First-principles data

r²SCAN run on amorphous form of InGaZnO4, In atom (bonded to 6 O; 3.64 Å from the defect) at an O vacancy (charge 0; the missing O was bonded to 1 In, 1 Ga and 1 Zn; nearest metals Ga at 1.7 Å, Zn at 1.8 Å, In at 2.4 Å, Zn at 3.2 Å and In at 3.4 Å) (remark: such values missed their lab check, which had only other elements; a learned potential made the glass) finished: indium-115 quadrupolar coupling C_Q = -120 MHz, quadrupole asymmetry parameter η = 0.39
r²SCAN run on amorphous oxide of In and Zn in the atomic ratio 1:3, In atom (bonded to 6 O; 3.91 Å from the defect) at an O vacancy (charge +2; the missing O was bonded to 1 In and 4 Zn; nearest metals Zn at 2.0 Å, Zn at 2.0 Å, In at 2.3 Å, Zn at 2.8 Å and Zn at 2.9 Å) (remark: such values missed their lab check, which had only other elements; a learned potential made the glass) finished: indium-115 quadrupolar coupling C_Q = -90 MHz, quadrupole asymmetry parameter η = 0.70